DFT results

DFT-r2SCAN predicts that Ta4FeNi (space group I422) has a PDOS(E_F) of tantalum 5d orbitals per eV per atom of Ta of 0.80, a PDOS(E_F) of iron 3d orbitals per eV per atom of Fe of 0.78 and a PDOS(E_F) of nickel 3d orbitals per eV per atom of Ni of 0.32.
DFT-r2SCAN gives Y2PtZn (space group Amm2) a PDOS(E_F) of yttrium 4d orbitals per eV per atom of Y of 1.01, a PDOS(E_F) of platinum 5d orbitals per eV per atom of Pt of 0.11 and a PDOS(E_F) of zinc 3d orbitals per eV per atom of Zn of 0.009.
DFT-r2SCAN gives Y6As2PS3 (space group C2/m) a PDOS(E_F) of yttrium 4d orbitals per eV per atom of Y of 0.52, a PDOS(E_F) of arsenic 4s orbitals per eV per atom of As of 0.004, a PDOS(E_F) of arsenic 4p orbitals per eV per atom of As of 0.085, a PDOS(E_F) of phosphorus 3p orbitals per eV per atom of P of 0.065 and a PDOS(E_F) of sulfur 3p orbitals per eV per atom of S of 0.069.
r²SCAN+rVV10 gives YbY2Se4 (space group Pnma) a PDOS(E_F) of ytterbium 5d orbitals per eV per atom of Yb of 0.007, a PDOS(E_F) of ytterbium 4f orbitals per eV per atom of Yb of 2.62, a PDOS(E_F) of yttrium 4d orbitals per eV per atom of Y of 0.011 and a PDOS(E_F) of selenium 4p orbitals per eV per atom of Se of 0.005.